DFT results

Crystal & Case & Functional & Remark & Result \\
\hline
gaseous CH3CH(CH3)NHCCH & - & PBE0-D3(BJ) & - & smallest C-H internuclear separation 1.060 angstrom; longest carbon-hydrogen bond length 1.10 angstrom; r$_{min}$(C–C) 1.200 angstrom; maximum C-C bond length 1.51 angstrom; smallest C-N internuclear separation 1.340 angstrom; longest carbon-nitrogen bond length 1.47 angstrom \\
Gd-doped wurtzite GaN with Gd on 16.7% of cation sites & (0001) film, +1% biaxial strain, one Ga$_{40}$Gd$_8$N$_{48}$ SQS, single-domain & DFT (PBEsol) & not checked against measurements & C$_{11}$ 259 GPa; C$_{12}$ 115 GPa; C$_{13}$ 103 GPa; C$_{33}$ 258 GPa; C$_{44}$ 73 GPa \\
polar orthorhombic ZrO$_2$ (space group 29) with cation-site B at 6.25% and compensating O vacancies on 1.56% of the O sublattice & stress-free, single Zr$_{30}$B$_2$O$_{63}$ special quasirandom structure, collective polarization reversal through the nonpolar tetragonal intermediate & r2SCAN+rVV10 & the band's highest image may be no saddle; the tetragonal structure is distorted & volume per cation site at the transition state 33.89 Å3; calculated energy band gap (at the transition state) 4.4 eV \\
the gas-phase reaction CH3CH(CH3)CH2CH(CH3)CH3 → CH3CH(CH2)CH3 + CH3CHCH3 & - & r2SCAN-D4//PBE0-D3(BJ) & - & reaction enthalpy Δ$_r$H at T = 298 K 317.9 kJ mol⁻¹ \\
a-In–Ga–Zn–O with cation ratio In:Ga:Zn = 1:1:4 & O atom (bonded to 1 Ga and 2 Zn; 3.23 Å from the defect) at an O vacancy holding one H (charge -1; as H on metal; the missing O was bonded to 1 In and 3 Zn; nearest metals Zn at 1.6 Å, Zn at 1.8 Å, In at 2.0 Å, Zn at 2.1 Å and Zn at 3.5 Å) & r2SCAN meta-GGA & not checked against measurements; a learned potential made the glass; it may ionize in a larger cell; metals trap two of the electrons, and in HSE06 such forms are almost never as stable as charge +1; without the cell's charged background, about 0.2 eV higher per unit of positive charge; with the core hole its sign may differ & initial-state O 1s core-level binding energy shift relative to the O average in the defect-free film -0.61 eV; initial-state chemical shift of the O 1s XPS binding energy from the same atom's defect-free value -0.08 eV \\
Al substituting for one Ti atom 1.0 Å beneath the Si-terminated (021) surface of C49-TiSi$_2$ & axes a < c < b, Al relaxes off the site & RPBE on rescaled rev-vdW-DF2 geometries & the same calculation in rev-vdW-DF2 missed its lab check on pure metals; the real surface would probably be partly covered by its own adatoms & reaction energy ΔE for host + Al(s) → Al-substituted host + Ti(s) 2.07 eV \\
ordinary In–O bond in the vicinity of the interface of amorphous Al$_2$O$_3$ on amorphous In$_3$GaZn$_2$O$_8$ & 1.7 Å into the amorphous In3GaZn2O8 from interface 1, total charge 0, reaction: among the atoms of In-O + HF, a step that breaks In-O, Zn-O, O-Al and O-H and forms Ga-F, In-O, In-O and O-H & HISS & one path at one site in one model; not checked against measurements & reaction energy ΔE$_r$ (E$_{FS}$ − E$_{IS}$) -1.02 eV \\
silanol-terminated SiO$_2$ (α-cristobalite, (101) face) with 4.9 single ≡Si–OH sites per nm² & surface O atom (bonded to Si, and to Ru of the adsorbate; accepting an H bond from O; 0.5 Å below the adsorbate-free surface's top heavy atom) beside the adsorbed product of the step O-H* + Ru(EtCp)(dmpd) → O-Ru(EtCp)* + Hdmpd (dmpd = 2,4-dimethylpentadienyl), adsorbed at an areal density of 0.61/nm² & r2SCAN on r2SCAN+rVV10 geometries & the product may have lower forms & ground-state partial charge on O from Bader analysis -1.46 e; QTAIM charge of O in the presence of the core hole, including the hole's charge -0.85 e \\
an isolated pair of neutral Rb and Sn atoms & lowest electronic state found, positive if the Sn end is positive & scalar-relativistic r2SCAN & - & dipole moment μ at an interatomic distance of 1.3 Å -6.68 D; dipole moment μ at an interatomic distance of 1.4 Å -6.88 D; dipole moment μ at an interatomic distance of 1.5 Å -6.99 D; dipole moment μ at an interatomic distance of 1.6 Å -7.05 D; dipole moment μ at an interatomic distance of 1.8 Å -7.11 D; dipole moment μ at an interatomic distance of 2 Å -7.17 D \\
gaseous ZnCl(py) & name: chloro(pyridine)zinc & ωB97M-V//ωB97X-D3(BJ) & not checked against measurements & IP_ad 5.57 eV \\
Ga-Ta co-doped m-ZrO$_2$ (P21/c), 3.12 cat% Ga and 3.12 cat% Ta & σ = 0, single SQS configuration, Zr$_{30}$GaTaO$_{64}$ & r2SCAN meta-GGA & - & mean static k value at fixed strain 20.4; lowest principal static dielectric constant at constant strain 16.9; intermediate principal value of the clamped static dielectric tensor 21.3; largest principal static ε$_r$ at constant strain 23.0 \\
an isolated pair of neutral Ca and Fe atoms & lowest electronic state found, positive if the Fe end is positive & scalar-relativistic r2SCAN & - & dipole moment μ at an interatomic distance of 0.5 Å -0.28 D; dipole moment μ at an interatomic distance of 0.6 Å -4.21 D; dipole moment μ at an interatomic distance of 0.7 Å -3.51 D; dipole moment μ at an interatomic distance of 0.8 Å -0.40 D; dipole moment μ at an interatomic distance of 0.9 Å 1.43 D; dipole moment μ at an interatomic distance of 1 Å 1.51 D \\